Calculated properties

IrTiHf$_2$Si$_4$ (Pm), Zr substituting for Hf (site 1 of 2), 12.5% Zr substitution
functional: DFT-r2SCAN
average DOS within approximately ±0.4 eV of the Fermi level: 0.433 states/eV per atom

Ta$_2$HfC$_3$ (Immm), neutral vacancy on the Ta sublattice, 30-atom host supercell
functional: DFT (LDA)
average DOS within approximately ±0.4 eV of the Fermi level: 0.241 states/eV per atom

PtRu$_{11}$ (Pmm2)
functional: DFT-PBEsol
average DOS within approximately ±0.4 eV of the Fermi level: 0.903 states/eV per atom

BaPtP (P213), Se substituting for P, 1 in 16
functional: DFT (LDA)
average DOS within approximately ±0.4 eV of the Fermi level: 0.395 states/eV per atom

211 MAX phase AlTi$_2$C
functional: LAK
average DOS within approximately ±0.4 eV of the Fermi level: 0.331 states/eV per atom

NbSeTe (P3m1)
functional: rev-vdW-DF2
average DOS within approximately ±0.4 eV of the Fermi level: 0.778 states/eV per atom

NiCoPt$_2$Lu$_4$Sb$_4$ (R3m)
functional: DFT-r2SCAN
average DOS within approximately ±0.4 eV of the Fermi level: 0.328 states/eV per atom

MoSi3C4 (P3m1), neutral Si vacancy (site 1 of 3), 32-atom cell
functional: DFT-PBEsol
remark: doubtful: the average over energy may be far from the value at the Fermi level itself, and can even change the other way
average DOS within approximately ±0.4 eV of the Fermi level: 0.282 states/eV per atom

CuIr (P4/mmm), neutral vacancy on the Cu sublattice, 32-atom host supercell
functional: DFT-r2SCAN
average DOS within approximately ±0.4 eV of the Fermi level: 1.348 states/eV per atom

Pt$_3$Li$_2$SN$_8$ (R$\bar{3}$m)
functional: RPBE
average DOS within approximately ±0.4 eV of the Fermi level: 0.585 states/eV per atom

AlTi$_2$N (P6$_3$/mmc), Sn substituting for Ti, 1 out of 16
functional: DFT-PBE
average DOS within approximately ±0.4 eV of the Fermi level: 0.433 states/eV per atom

Zr$_2$Hf$_3$C$_5$ (R$\bar{3}$m), N substituting for C (next to 6 Zr), 20% N substitution
functional: LAK
average DOS within approximately ±0.4 eV of the Fermi level: 0.139 states/eV per atom

TaMo3N4 (C2/m)
functional: DFT-PBEsol
average DOS within approximately ±0.4 eV of the Fermi level: 0.437 states/eV per atom

TaTiSi$_2$ (Immm), neutral vacancy on the Ta sublattice, +1% biaxial epitaxial strain on (010) (ordered-phase indexing), 32-atom simulation cell
functional: DFT-PBE
average DOS within approximately ±0.4 eV of the Fermi level: 0.564 states/eV per atom

alpha-MnTe (P63/mmc)
functional: DFT-PBEsol
average DOS within approximately ±0.4 eV of the Fermi level: 0.198 states/eV per atom
maximum local spin moment: 4.109 μ_B
observed: ordered moment = 5 μB (NiAs type, for Mn)

PbPd2As2 (P4/nmm), neutral Pb-on-Pd antisite (5-fold site), 30-atom cell
functional: SCAN
average DOS within approximately ±0.4 eV of the Fermi level: 0.398 states/eV per atom